Calculated properties

At the DFT (r2SCAN) level, an indium substitutional on palladium (site 2 of 3) in Zr$_{3}$Pd$_{4}$ (R-3) (1 of 16 replaced) shows a substitution energy of 0.85 eV.